{"formula": "Si(111) capped by a monolayer of Cl, one on each topmost Si", "case": "etch step (*Si)2SiCl2 → the surface without it + SiCl2(g) (SiCl2 leaving; once the site has reacted with 1 HCl), 1.15 nm^2 surface supercell", "xc": "transition-state theory on r²SCAN+rVV10", "remark": "this method missed its lab check on barriers; includes the strain of a crowded layer; the products lie above the transition state", "log10[k(25 °C)/s⁻¹] for crossing the barrier": -17.6, "log10[k(250 °C)/s⁻¹] for crossing the barrier": -3.8, "log10[k(600 °C)/s⁻¹] for crossing the barrier": 3.6}
{"formula": "the 180° domain wall on (010) in polar orthorhombic (Pca21) HfO2", "case": "with the tetragonal pattern kept and the polar layers in register, at -1% biaxial strain across the polar axis", "xc": "r²SCAN+rVV10", "remark": "not checked against measurements", "theoretical band gap (of a single domain, on the supercell's k-mesh) [eV]": 4.99, "theoretical band gap (with the walls, on the supercell's k-mesh) [eV]": 4.89, "E_VBM − E_VBM(single domain) [eV]": 0.12, "conduction band offset relative to a single domain [eV]": 0.02}